{"formula": "m-O2Zr", "case": "N–H defect pair (N_O–H_i), charge +1, spin 1/2, on the O site with 3 Zr at a mean 2.09 Å, about C1 symmetry, nucleus: Zr with 6 O at 2.10 to 2.22 Å, 1 N at 2.22 Å and 1 H at 2.38 Å, 2.22 Å from the atom with the most spin", "xc": "PBEsol on HSE06 geometries", "remark": "this charge is never the stable one; the isotropic part is numerically unsure by about 3 MHz; the isotropic part lacks core polarization", "a_iso(⁹¹Zr) [MHz]": 4.75}